Calculated properties

## In2AlAsSb2 (space group I-4m2)
optB88-vdW results
elastic constant C44: 29.71 GPa
Poisson's ratio (Voigt–Reuss–Hill average): 0.278
Vickers hardness (empirical model): 3.445 GPa
longitudinal wave speed cL in a polycrystal: 3.881 km/s
isotropic aggregate VS: 2.151 km/s
θD from elastic constants: 224.1 K

## GaY2N3 (space group P3m1)
MACE-MPA-0 (machine-learned potential) results
elastic constant C44: 53.46 GPa
Poisson's ratio (Voigt–Reuss–Hill average): 0.330
longitudinal wave speed cL in a polycrystal: 5.688 km/s
isotropic aggregate VS: 2.868 km/s
θD from elastic constants: 377.4 K

## Sn3N4 (space group P31c)
PET-MAD-S 1.6 (machine-learned potential) results
elastic constant C44: 44.01 GPa

## MoMnB2 (space group I41md)
MACE-MPA-0 (machine-learned potential) results
elastic constant C44: 186.5 GPa

## TiTa2NbC4 (space group R3m)
PET-MAD-S 1.6 (machine-learned potential) results
elastic constant C44: 202.2 GPa
Poisson's ratio (Voigt–Reuss–Hill average): 0.234
longitudinal wave speed cL in a polycrystal: 6.562 km/s
isotropic aggregate VS: 3.866 km/s
θD from elastic constants: 574.8 K

## Hf5CAs4 (space group R-3m)
MACE-MPA-0 (machine-learned potential) results
elastic constant C44: 101.1 GPa
Poisson's ratio (Voigt–Reuss–Hill average): 0.284
longitudinal wave speed cL in a polycrystal: 4.697 km/s
isotropic aggregate VS: 2.580 km/s
θD from elastic constants: 326.2 K

## cubic RbPbI3
DFT-PBE results
elastic constant C44: 2.95 GPa
Poisson's ratio (Voigt–Reuss–Hill average): 0.318
longitudinal wave speed cL in a polycrystal: 2.318 km/s
isotropic aggregate VS: 1.199 km/s
θD from elastic constants: 106.9 K

## Ba2TiPbO6 (space group P4/mmm)
SevenNet-l3i5 (machine-learned potential) results
elastic constant C44: 73.15 GPa

## Ga4PbSi (space group R3m)
MACE-MPA-0 (machine-learned potential) results
elastic constant C44: 13.74 GPa
Poisson's ratio (Voigt–Reuss–Hill average): 0.426
longitudinal wave speed cL in a polycrystal: 2.749 km/s
isotropic aggregate VS: 0.988 km/s
θD from elastic constants: 119.3 K

## Cu5Co3 (space group P-6m2)
EAM (force field) results
elastic constant C44: 15.86 GPa
Poisson's ratio (Voigt–Reuss–Hill average): 0.435
longitudinal wave speed cL in a polycrystal: 4.408 km/s
isotropic aggregate VS: 1.499 km/s
θD from elastic constants: 217.0 K

## Ba2PbSn3O9 (space group P4/mmm)
MACE-MPA-0 (machine-learned potential) results
elastic constant C44: 79.27 GPa
Poisson's ratio (Voigt–Reuss–Hill average): 0.252
longitudinal wave speed cL in a polycrystal: 5.687 km/s
isotropic aggregate VS: 3.274 km/s
θD from elastic constants: 444.6 K

## HfZrCN (space group P3m1)
PET-OMat-S (machine-learned potential) results
elastic constant C44: 117.0 GPa
Poisson's ratio (Voigt–Reuss–Hill average): 0.240
longitudinal wave speed cL in a polycrystal: 6.517 km/s
isotropic aggregate VS: 3.812 km/s
θD from elastic constants: 543.9 K

## Ag (space group Fm-3m)
DFT-PBE results
elastic constant C44: 41.72 GPa
measured: C44 = 46 GPa (fcc, single crystal)

## TiN (space group Fm-3m), in the ZrN lattice
RPBE results
elastic constant C44: 117.7 GPa
Poisson's ratio (Voigt–Reuss–Hill average): 0.152
longitudinal wave speed cL in a polycrystal: 6.509 km/s
isotropic aggregate VS: 4.171 km/s
θD from elastic constants: 590.5 K
measured: unstrained TiN (B1, Fm-3m): Debye temperature = 636 K (calorimetric, computed per mole of metal atoms only, low-temperature specific heat); unstrained TiN (cubic, Fm-3m): Poisson's ratio = 0.19

## CdSnSSe (space group P4/mmm)
PET-MAD-S 1.6 (machine-learned potential) results
elastic constant C44: 19.68 GPa
Poisson's ratio (Voigt–Reuss–Hill average): 0.300
longitudinal wave speed cL in a polycrystal: 4.012 km/s
isotropic aggregate VS: 2.146 km/s
θD from elastic constants: 248.3 K

## Ga3As2P (space group P3m1)
GFN1-xTB (tight binding) results
elastic constant C44: 28.47 GPa
Poisson's ratio (Voigt–Reuss–Hill average): 0.278
Vickers hardness (empirical model): 4.770 GPa
longitudinal wave speed cL in a polycrystal: 4.729 km/s
isotropic aggregate VS: 2.621 km/s
θD from elastic constants: 303.6 K

## FeNiSi4 (space group R-3m)
PET-OMat-S (machine-learned potential) results
elastic constant C44: 40.23 GPa

## ZnO (space group R-3m), in the NiO lattice
PET-OMat-S (machine-learned potential) results
elastic constant C44: 72.33 GPa
Poisson's ratio (Voigt–Reuss–Hill average): 0.357
longitudinal wave speed cL in a polycrystal: 6.705 km/s
isotropic aggregate VS: 3.159 km/s
θD from elastic constants: 501.0 K
measured: unstrained ZnO (P63mc): Poisson's ratio = 0.36 (polycrystal, 298 K), Debye temperature = 416 K; unstrained ZnO (hexagonal, point group 6mm, P63mc): longitudinal speed of sound = 6400 m/s (single crystal, extensional mode); unstrained ZnO (wurtzite, P63mc): transverse speed of sound = 2945 m/s

## NaCl-type HgTe
DFT-PBE results
elastic constant C44: 13.89 GPa
Poisson's ratio (Voigt–Reuss–Hill average): 0.344
longitudinal wave speed cL in a polycrystal: 2.707 km/s
isotropic aggregate VS: 1.319 km/s
θD from elastic constants: 143.8 K
measured: HgTe (F-43m): Poisson's ratio = 0.35 (290 K, Hill average from single-crystal stiffnesses), longitudinal speed of sound = 2.76 km/s (298 K), Debye temperature = 141.5 K

## Mn3PtCu2Sb3 (space group P3m1)
PET-OMat-S (machine-learned potential) results
elastic constant C44: 26.96 GPa

## CsCl-type HfRu
DFT-PBEsol results
elastic constant C44: 86.42 GPa
Poisson's ratio (Voigt–Reuss–Hill average): 0.290
longitudinal wave speed cL in a polycrystal: 5.025 km/s
isotropic aggregate VS: 2.732 km/s
θD from elastic constants: 356.1 K

## L12 MnPt3
DFT-PBE results
elastic constant C44: 117.9 GPa
maximum local spin moment: 3.833 μB
Poisson's ratio (Voigt–Reuss–Hill average): 0.324
longitudinal wave speed cL in a polycrystal: 4.349 km/s
isotropic aggregate VS: 2.220 km/s
θD from elastic constants: 299.1 K
measured: ordered moment = 3.64 μB (Cu3Au type, for Mn)

## K4Cl3Br (space group R-3m)
PET-MAD-S 1.6 (machine-learned potential) results
elastic constant C44: 15.29 GPa

## Li2MnCoP2 (space group P-4m2)
PET-OMat-S (machine-learned potential) results
elastic constant C44: 35.69 GPa

## ordered Hg0.5Zn0.5Se0.5Te0.5 (space group P3m1)
Stillinger-Weber (force field) results
elastic constant C44: 20.05 GPa
Poisson's ratio (Voigt–Reuss–Hill average): 0.346
longitudinal wave speed cL in a polycrystal: 3.381 km/s
isotropic aggregate VS: 1.642 km/s
θD from elastic constants: 181.6 K

## Ta2Al3 (space group P4/m)
PET-OMat-S (machine-learned potential) results
elastic constant C44: 100.7 GPa

## HfMo2CN2 (space group P3m1)
PET-OMat-S (machine-learned potential) results
elastic constant C44: 59.62 GPa
Poisson's ratio (Voigt–Reuss–Hill average): 0.359
longitudinal wave speed cL in a polycrystal: 6.133 km/s
isotropic aggregate VS: 2.873 km/s
θD from elastic constants: 435.1 K

## TaMoN (space group P3m1)
PET-OMAD-S (machine-learned potential) results
elastic constant C44: 104.7 GPa
Poisson's ratio (Voigt–Reuss–Hill average): 0.335
longitudinal wave speed cL in a polycrystal: 5.671 km/s
isotropic aggregate VS: 2.823 km/s
θD from elastic constants: 405.9 K

## InGaSb2 (space group P3m1)
PET-OMat-S+D3(BJ) (machine-learned potential) results
elastic constant C44: 17.21 GPa
Poisson's ratio (Voigt–Reuss–Hill average): 0.294
Vickers hardness (empirical model): 3.089 GPa
longitudinal wave speed cL in a polycrystal: 3.551 km/s
isotropic aggregate VS: 1.918 km/s
θD from elastic constants: 200.8 K

## ordered Hg0.5Zn0.5S0.5Se0.5 (space group P3m1)
DFT-PBEsol results
elastic constant C44: 17.90 GPa
Poisson's ratio (Voigt–Reuss–Hill average): 0.348
longitudinal wave speed cL in a polycrystal: 3.706 km/s
isotropic aggregate VS: 1.789 km/s
θD from elastic constants: 207.7 K

## L12 LaPd3 (space group Pm-3m)
DFT-r2SCAN results
elastic constant C44: 50.67 GPa
Poisson's ratio (Voigt–Reuss–Hill average): 0.321
longitudinal wave speed cL in a polycrystal: 4.245 km/s
isotropic aggregate VS: 2.182 km/s
θD from elastic constants: 274.8 K

## SrO (space group Fm-3m), on the lattice of BaO
PBE+D3 results
elastic constant C44: 49.99 GPa